{"formula": "Ga2MnHf", "sg": "#65", "xc": "PBEsol", "E_form [eV/atom]": -0.27}
{"formula": "PdNi3", "sg": "#164", "xc": "PBE", "remark": "doubtful: it includes the strain energy of another functional's geometry", "E_form [eV/atom]": 0.11}
{"formula": "Bi2Lu2AsCl", "sg": "#156", "xc": "LDA+SOC", "remark": "doubtful: it includes the strain energy of another functional's geometry", "E_form [eV/atom]": -0.67}
{"formula": "WNbS2Te2", "case": "sheet", "xc": "r2SCAN", "E_form [eV/atom]": -0.61}